Simulation summary

[DFT-HSE06] InP, Al hopping between interstitial positions, path: the lowest for long-range travel, charge +3 (remark: the same calculation in r2SCAN missed its lab check): pressure derivative of the migration barrier, dE_m/dP = -7.0 Å^3, strain derivative of the migration barrier for biaxial strain in the (001) plane (tensile positive), minimum over orientations = -8 meV/%, maximum ∂E_m/∂ε_biax over orientations, (001) plane, tensile strain positive = 46 meV/%, minimum strain derivative of the migration barrier over orientations, uniaxial stress along [110] (tensile strain positive) = -19 meV/%, maximum strain derivative of the migration barrier over orientations, uniaxial stress along [110] (tensile strain positive) = 40 meV/%
[DFT-r2SCAN] antipolar orthorhombic ZrO2 (space group Pbca) in which yttrium and titanium substitute for 6.25% and 3.12% of the cations, respectively, and 1.56% of the oxygen sites are left empty to compensate, fully relaxed Zr29Y2TiO63 supercell, one special quasi-random structure (remark: not checked against measurements): ΔE relative to the polar Pca2_1 phase = -9.1 meV per formula unit
[detailed balance with unit sticking on r2SCAN+rVV10//rev-vdW-DF2] Si-terminated MoSi2(10-11) slab (hexagonal bulk structure) with SiH2Br2 adsorbed (remark: the same calculation in rev-vdW-DF2 missed its lab check on binding energies): log10 of the desorption rate constant in s⁻¹ at 200 °C = 11.7, log10 of the desorption rate constant in s⁻¹ at 300 °C = 12.4, log10 of the desorption rate constant in s⁻¹ at 400 °C = 12.9
[LAK] gamma-AlTi [P4/mmm], r²SCAN geometry: ballistic conductance per unit area across the (001) plane = 0.720 ×10¹⁵ S/m², ballistic conductance per unit area across the (100) plane = 0.824 ×10¹⁵ S/m², ballistic conductance per unit area across the (110) plane = 0.837 ×10¹⁵ S/m², ballistic conductance per unit area across the (101) plane = 0.829 ×10¹⁵ S/m², ballistic conductance per unit area across the (111) plane = 0.844 ×10¹⁵ S/m²
[r2SCAN-D4/SMD//B3LYP-D4] the aqueous cleavage of the Si-O bond of Si(OH)3-OSi(OH)3 (a cluster model of SiO2) by HF2⁻, 4 further explicit waters, etchant at 1 mol/L, associative path (remark: this method missed its lab check): Gibbs free energy of association of the separated reactants into the reactant complex at 25 °C = -19.4 kJ/mol, Gibbs free energy of the first transition state (Si-F bond formation) relative to the separated reactants at 25 °C = 24.5 kJ/mol, ΔG(INT) vs. separated reactants (adduct, 25 °C) = 4.2 kJ/mol, free-energy change from the separated reactants to the second transition state (Si–O bond scission accompanied by hydrogen transfer) at 25 °C = 15.9 kJ/mol, free energy of the product complex with respect to the isolated reactants at 25 °C = -22.8 kJ/mol
[harmonic transition-state theory on r2SCAN+rVV10//rev-vdW-DF2] surface reaction Al(CH3O)I_ads → AlI_ads + CH3O_ads on Al3Ta(110), Al termination (remark: the same calculation in rev-vdW-DF2 missed its lab check on barriers; the saddle has no imaginary mode on a rigid slab): 200 °C forward rate constant, log10(k/s⁻¹) = 4.5, 300 °C forward rate constant, log10(k/s⁻¹) = 5.9, 400 °C forward rate constant, log10(k/s⁻¹) = 6.9
[scalar-relativistic ωB97M-V] single gas-phase pair of neutral Zr and Tl atoms, zero of energy at infinitely separated atoms, lowest electronic state obtained (remark: not checked against measurements; lacks spin-orbit coupling, which matters here): two-body interaction energy at 1.8 Å separation = 11.83 eV, two-body interaction energy at 2 Å separation = 4.955 eV, two-body interaction energy at 2.2 Å separation = 1.762 eV, two-body interaction energy at 2.4 Å separation = 0.073 eV, two-body interaction energy at 2.6 Å separation = -0.740 eV
[r2SCAN + Landauer transport] (-1 1 0)//(0 0 -1) asymmetric tilt boundary between CsCl-type RuAl grains misoriented by 90.0° about [110] (remark: this method missed its lab check on pure metals' clean boundaries; without spin, though a magnetic state lies lower): AR = 1.93 fΩ m², mean reflection coefficient for electrons arriving from the (-1 1 0) grain = 72.8 %, mean reflection coefficient for electrons arriving from the (0 0 -1) grain = 70.5 %, ballistic Landauer conductance per unit area = 0.3721 ×10¹⁵ S/m²